Calculated properties

| Crystal | Case | Functional | Remark | Result |
|---|---|---|---|---|
| clean (110) AlAs | reaction Te(C2H5)2(g) → TeC2H5* + C2H5* (dissociative adsorption; TeC2H5 goes to the As atom and C2H5 to the Al atom) at two bonded surface atoms (bare Al and bare As), lateral cell size 1.36 nm² | RPBE//r²SCAN+rVV10 | not checked against measurements | energy of adsorption of the unreacted species (exothermic taken as negative) -0.52 eV; reaction energy relative to the separated reactants -0.54 eV |
| otherwise H-terminated 3C-SiC(001)-(2×1) surface | reaction SiH2(g) + CH3* → CH2(SiH3)* (insertion in a surface bond) at a surface Si atom, neighbouring Si site occupied by H, cell area 1.52 nm² | r²SCAN+rVV10 | not checked against measurements; a structure isn't fully relaxed | precursor-state adsorption energy before reaction (negative = bound) -0.39 eV; reaction energy relative to the separated reactants -2.76 eV |